Simulation summary

Within r2SCAN meta-GGA, Cs2Na2MgCd3Sb4 [Cm] is found to have an average volume per atom of 33 A^3/atom.
The (112̄0) surface of RhSrF₆ [R3̄m] (film thickness 10.8 Å) was studied in HSE06 hybrid DFT, where its calculated bandgap energy equals 1.4 eV.
Within DFT (PBEsol), the (110) surface of MgC₂ [P4₂/mnm] (film thickness 13.9 Å) is found to have a CBM depth below vacuum of 4.2 eV.
Within PET-MAD-S 1.6 (machine-learned potential), WSO₂ [Cmmm] is found to have an average volume per atom of 18 A^3/atom.
Ga₃AgBa₂ [Fmmm] was studied in r2SCAN meta-GGA, where its unit-cell edge length a equals 9.083 angstrom, its lattice parameter b equals 9.806 angstrom and its length of lattice vector c equals 15.76 angstrom.
TlGeVCl6 [P312] was studied in WC, where its calculated widest DOS gap near the Fermi level EF equals 1.312 eV and its calculated highest occupied to lowest unoccupied eigenvalue gap equals 0.068 eV.
A (010) surface slab of Ag₂Ba₄N (~12 Å thick, indexed on the ordered crystal's axes, outermost Ba replaced by Ca) was studied in HSE06 hybrid DFT, where its density of states within about 0.2 eV of the Fermi energy equals 0.672 states/eV per atom.
RuFeP4 [P2/m] was studied in PBEsol+DMFT, where its maximum long-time d-shell magnetic moment in the paramagnetic phase equals 0.135 Bohr magnetons and its largest instantaneous d-shell magnetic moment equals 1.577 Bohr magnetons.
Within DFT (PBEsol), the (001) surface of CdPb₂Te₃ [Immm] (film thickness 6.6 Å) is found to have a WF of 4.3 eV.
Within HSE06 hybrid DFT, Rh_La⁰ in Rh₃La₄ [I4̄3d] (28 atoms per supercell) is found to have a density of states within about 0.4 eV of the Fermi energy of 0.480 states/eV per atom.
Within HSE06 hybrid DFT, ZnAg₂Ca₃ [P4/mmm] is found to have a density of states within about 0.2 eV of the Fermi energy of 0.623 states/eV per atom.
Fe_Ni in Ni₂PdSc₃ [P4/mmm] (1-in-8 replacement) was studied in r2SCAN+rVV10, where its density of states within about 0.4 eV of the Fermi energy equals 0.623 states/eV per atom.
La₃Ba [R3̄m] was studied in r2SCAN meta-GGA, where its unit-cell edge length a equals 3.847 angstrom, its length of lattice vector c equals 38.77 angstrom, its density equals 5.554 g/cm³, its average nearest-neighbor distance equals 3.732 angstrom and its smallest interatomic separation equals 3.693 angstrom.
Within DFT-LDA, V_Zn⁰ (site 1 of 2) in ordered Cd₀.₆Zn₀.₄S₀.₂Se₀.₈ [Cm] (30 atoms per supercell) (remark: doubtful: the moment doesn't fit the electron count, so bands are partly filled on this k-mesh) is found to have a calculated widest DOS gap near the Fermi level EF of 0.515 eV and a calculated highest occupied to lowest unoccupied eigenvalue gap of 0.000 eV.
Within BEEF-vdW, MoWLa₂C₃ [Cm] (remark: doubtful: it includes the strain energy of another functional's geometry) is found to have an enthalpy of formation of -0.2 eV per atom.
V_Ru⁰ (next to 8 Ru and 4 W) in IrRu₅W₂ [I4/mmm] (32-atom supercell, referenced to the pure elements) was studied in PET-MAD-S 1.6 (machine-learned potential), where its ΔEf equals 2.5 eV.